[r²SCAN] GaInAg (No. 216): elastic stiffness C11 = 72.5 GPa, elastic stiffness C12 = 56.1 GPa, elastic stiffness C44 = 17.2 GPa
[r²SCAN] Rh9Y4Si5 (No. 166): elastic stiffness C11 = 298 GPa, elastic stiffness C12 = 88.5 GPa, elastic stiffness C13 = 122 GPa, elastic stiffness C33 = 324 GPa, elastic stiffness C44 = 70.1 GPa, elastic stiffness C14 = 6.4 GPa
[r²SCAN+rVV10] MnSeS (R3m): elastic stiffness C11 = 121 GPa, elastic stiffness C12 = 24.9 GPa, elastic stiffness C13 = 12.6 GPa, elastic stiffness C33 = 36.9 GPa, elastic stiffness C44 = 7.1 GPa, elastic stiffness C14 = -0.9 GPa
[r²SCAN] Al8PtSc2 (No. 123): elastic stiffness C11 = 214 GPa, elastic stiffness C12 = 31.1 GPa, elastic stiffness C13 = 61.3 GPa, elastic stiffness C33 = 191 GPa, elastic stiffness C44 = 74.5 GPa, elastic stiffness C66 = 54.3 GPa
[r²SCAN] CuLa2Si2 (No. 12): elastic stiffness C11 = 118 GPa, elastic stiffness C12 = 31.8 GPa, elastic stiffness C13 = 35.2 GPa, elastic stiffness C22 = 100 GPa, elastic stiffness C23 = 30.6 GPa, elastic stiffness C33 = 136 GPa
[r²SCAN] Al2MgB28 (No. 1): elastic stiffness C11 = 404 GPa, elastic stiffness C12 = 80.7 GPa, elastic stiffness C13 = 77.3 GPa, elastic stiffness C22 = 408 GPa, elastic stiffness C23 = 89.1 GPa, elastic stiffness C33 = 465 GPa
[r²SCAN] Au8Cu2Mg (No. 12): elastic stiffness C46 = 9.7 GPa
[r²SCAN+U] Al2NiGeO6 (No. 146): elastic stiffness C11 = 441 GPa, elastic stiffness C12 = 164 GPa, elastic stiffness C13 = 127 GPa, elastic stiffness C33 = 422 GPa, elastic stiffness C44 = 123 GPa, elastic stiffness C14 = 11.8 GPa